Calculated properties

orthorhombic Fe1 Li1 Mn1 O4 (Imma) (temp. 300 K) was studied in r2SCAN+U, where its median heat-carrier MFP equals 100 nm, its median phonon group velocity (heat-carrying modes) equals 3.9 km/s and its median heat-carrier lifetime equals 23 ps. orthorhombic Fe1 Rb3 S3 (Cmce) (temp. 300 K) was studied in r2SCAN+rVV10, where its median heat-carrier MFP equals 10 nm, its median phonon group velocity (heat-carrying modes) equals 1.7 km/s and its median heat-carrier lifetime equals 4.8 ps. hafnon (HfSiO4) (temp. 300 K) was studied in r²SCAN, where its median heat-carrier MFP equals 88 nm, its median phonon group velocity (heat-carrying modes) equals 3.6 km/s and its median heat-carrier lifetime equals 23 ps. rhombohedral ordered In0.5Ga0.5O (R-3m) (temp. 600 K) was studied in r²SCAN, where its median heat-carrier MFP equals 16 nm, its median phonon group velocity (heat-carrying modes) equals 3.2 km/s and its median heat-carrier lifetime equals 4.2 ps. Cu2MoO5 (C2/m) (at 300 K) was studied in r²SCAN, where its median heat-carrier MFP equals 11 nm, its median phonon group velocity (heat-carrying modes) equals 2.5 km/s and its median heat-carrier lifetime equals 4.2 ps. Within r²SCAN, BiGaCr2S6 (P21/m) (at 300 K) is found to have a median heat-carrier MFP of 34 nm, a median phonon group velocity (heat-carrying modes) of 2.0 km/s and a median heat-carrier lifetime of 15 ps. tetragonal Cs2 O4 U1 (I4/mmm) (temp. 600 K) was studied in r²SCAN, where its median heat-carrier MFP equals 5.0 nm, its median phonon group velocity (heat-carrying modes) equals 2.2 km/s and its median heat-carrier lifetime equals 2.8 ps. trigonal La1 O6 Sb1 Sn1 (P312) (temp. 600 K) was studied in r²SCAN, where its median heat-carrier MFP equals 14 nm, its median phonon group velocity (heat-carrying modes) equals 2.7 km/s and its median heat-carrier lifetime equals 5.2 ps. Within r2SCAN+U, rhombohedral Fe1 Mn1 O12 P3 Ti1 (R3c) (temp. 600 K) is found to have a median heat-carrier MFP of 13 nm, a median phonon group velocity (heat-carrying modes) of 3.7 km/s and a median heat-carrier lifetime of 2.1 ps. Within r2SCAN+rVV10, InAlSe3 (Cmc21) (at 300 K) is found to have a median heat-carrier MFP of 65 nm, a median phonon group velocity (heat-carrying modes) of 2.0 km/s and a median heat-carrier lifetime of 25 ps. Within r2SCAN+U, hexagonal Mn3 O8 Sn1 (P63mc) (temp. 300 K) is found to have a median heat-carrier MFP of 160 nm, a median phonon group velocity (heat-carrying modes) of 3.5 km/s and a median heat-carrier lifetime of 45 ps. rhombohedral As2 Hg1 K4 (R-3m) (temp. 300 K) was studied in r2SCAN+rVV10, where its median heat-carrier MFP equals 21 nm, its median phonon group velocity (heat-carrying modes) equals 1.6 km/s and its median heat-carrier lifetime equals 12 ps. Within r²SCAN, monoclinic La1 P5 (P21/m) (temp. 300 K) is found to have a median heat-carrier MFP of 23 nm, a median phonon group velocity (heat-carrying modes) of 2.5 km/s and a median heat-carrier lifetime of 8.5 ps. orthorhombic Mg1 O6 Pd3 (Cmmm) (temp. 300 K) was studied in r²SCAN, where its median heat-carrier MFP equals 110 nm, its median phonon group velocity (heat-carrying modes) equals 3.6 km/s and its median heat-carrier lifetime equals 25 ps. rhombohedral Al2 Se6 Zn3 (R3) (temp. 600 K) was studied in r²SCAN, where its median heat-carrier MFP equals 63 nm, its median phonon group velocity (heat-carrying modes) equals 2.2 km/s and its median heat-carrier lifetime equals 26 ps. Within r²SCAN, orthorhombic In1 La2 O7 Sb1 (Imma) (temp. 300 K) is found to have a median heat-carrier MFP of 43 nm, a median phonon group velocity (heat-carrying modes) of 3.1 km/s and a median heat-carrier lifetime of 11 ps. Within r2SCAN+U, InCr(BO3)2 (R-3) (at 600 K) is found to have a median heat-carrier MFP of 40 nm, a median phonon group velocity (heat-carrying modes) of 4.0 km/s and a median heat-carrier lifetime of 8.1 ps. Within r2SCAN+U, monoclinic Au2 F8 Ni1 (P21/c) (temp. 300 K) is found to have a median heat-carrier MFP of 16 nm, a median phonon group velocity (heat-carrying modes) of 1.5 km/s and a median heat-carrier lifetime of 9.5 ps. Within r²SCAN, tetragonal Al1 Ga1 S4 Zn1 (I-4) (temp. 300 K) is found to have a median heat-carrier MFP of 190 nm, a median phonon group velocity (heat-carrying modes) of 3.0 km/s and a median heat-carrier lifetime of 58 ps. Within r²SCAN, rhombohedral Ba3 Na1 O6 Ru1 (R-3c) (temp. 300 K) is found to have a median heat-carrier MFP of 42 nm, a median phonon group velocity (heat-carrying modes) of 2.6 km/s and a median heat-carrier lifetime of 14 ps. monoclinic Fe6 Ge5 (C2/m) (temp. 600 K) was studied in r²SCAN, where its median heat-carrier MFP equals 5.3 nm, its median phonon group velocity (heat-carrying modes) equals 2.5 km/s and its median heat-carrier lifetime equals 1.9 ps. Within r²SCAN, Ti3AlC4 (Pm-3m) (at 300 K) is found to have a median heat-carrier MFP of 53 nm, a median phonon group velocity (heat-carrying modes) of 5.1 km/s and a median heat-carrier lifetime of 9.9 ps. Within r²SCAN, orthorhombic Cu1 K1 O4 P1 (Cmce) (temp. 300 K) is found to have a median heat-carrier MFP of 22 nm, a median phonon group velocity (heat-carrying modes) of 2.5 km/s and a median heat-carrier lifetime of 6.5 ps. Within r²SCAN, orthorhombic Cd1 S1 Se4 Zn4 (Imm2) (temp. 300 K) is found to have a median heat-carrier MFP of 200 nm, a median phonon group velocity (heat-carrying modes) of 2.3 km/s and a median heat-carrier lifetime of 79 ps.